DFT results

Compound & Space group & Theory & Remark & Bulk modulus [GPa] & experiment \\
\hline
orthorhombic TaNiPdAu & F222 & HSE12s & - & 224 & - \\
triclinic Ag2Sn3SiAs6 & P1 & DFT (PBEsol) & - & 59 & - \\
HfAuIn & P-6m2 & DFT (PBEsol) & - & 132 & - \\
trigonal In5Ga3Se5S3 & P3m1 & PET-OMat-S+D3(BJ) (machine-learned potential) & - & 29 & - \\
tetragonal Mg5La2Y & I4/mmm & DFT (PBEsol) & - & 38 & - \\
tetragonal SrMnPdAs2 & I-4m2 & r2SCAN meta-GGA & - & 62 & - \\
rhombohedral H3SBr & R3m & DFT-LDA & doubtful: it relaxed to a cell whose proportions differ from the given one's by over 8% & 22 & - \\
rhombohedral Hf4Zr2TiN7 & R3m & PET-OMat-S (machine-learned potential) & - & 244 & - \\
Ti2Pt3Zn & C2/m & MACE-MPA-0 (machine-learned potential) & - & 195 & - \\
Mo & Im-3m & DFT (PBEsol) & - & 280 & bulk modulus = 260 GPa (bcc, 293 K, adiabatic) \\
rhombohedral Co3Cu2 & R-3m & MEAM (force field) & - & 195 & - \\
monoclinic Be2Zn3SSe4 & Cm & PET-MAD-S 1.6+D3(BJ) (machine-learned potential) & - & 72 & - \\
orthorhombic YZn2Sn2 & Cmcm & PET-OMat-S (machine-learned potential) & - & 64 & - \\
rhombohedral Cs3K2AgSb2 & R-3m & SevenNet-l3i5 (machine-learned potential) & - & 10 & - \\
monoclinic KNa2Ga3Te6 & C2/m & PET-MAD-S 1.6 (machine-learned potential) & - & 34 & - \\
cubic Ir4InSe8 & F-43m & PET-MAD-S 1.6 (machine-learned potential) & - & 57 & - \\
monoclinic Ba3Sr3Au4Zn4As8 & C2/m & PET-MAD-S 1.6+D3(BJ) (machine-learned potential) & - & 58 & - \\
CoNi3 & R-3m & DFT (PBEsol) & - & 235 & - \\
monoclinic Cd4ZnSe3S2 & C2 & PET-OMat-S (machine-learned potential) & - & 50 & - \\
tetragonal ScMo2Al4 & I4/mmm & DFT (PBEsol) & - & 144 & - \\
orthorhombic Y6Au5Sn & Cmmm & PET-OMat-S (machine-learned potential) & - & 77 & - \\
Lu4CS3 & Cmmm & PET-OMAD-S (machine-learned potential) & - & 97 & - \\
tetragonal SrMg2Ag4 & I4/mmm & DFT (PBEsol) & - & 60 & - \\
monoclinic In2Al3P3As2 & Cm & GFN1-xTB (tight binding) & - & 66 & - \\